compound, space group, case, theory, length of the most stretched Cu–Cu bond at 0% shear strain [angstrom], length of the most stretched Cu–Cu bond at 1.4% shear strain [angstrom], length of the most stretched Cu–Cu bond at 3.5% shear strain [angstrom], length of the most stretched Cu–Cu bond at 7% shear strain [angstrom], length of the most stretched Cu–Cu bond at 8.8% shear strain [angstrom], length of the most stretched Cu–Cu bond at 10.5% shear strain [angstrom]
Cu, Fm-3m, "in shear on (001) along [100], other stresses relaxed", r2SCAN, 2.527, 2.546, 2.578, 2.642, 2.680, 2.723